Within GGA-PBEsol, GaAlP2 (Cm) is found to have a density of 3.246 g/cm³, a mean distance to the nearest neighbour of 2.360 Å, a lattice constant a of 16.79 Å, a lattice constant b of 3.860 Å, a lattice constant c of 7.720 Å and a β of the conventional cell of 103.3 °. Within HSE06@PBE, the (101) face of InKTe2 (I4/mcm, No. 140) (slab thickness = 5.7 Å) is found to have an electron affinity of 2.43 eV.